## CdTe, Hf<sub>Cd</sub>
HSE06 results
d<sub>min</sub>(Hf–Te), q = +2: 2.75 Å
displacement of Hf from the lattice site in charge state +2: 0.06 Å
d<sub>min</sub>(Hf–Te), q = +1: 2.81 Å
displacement of Hf from the lattice site in charge state +1: 0.04 Å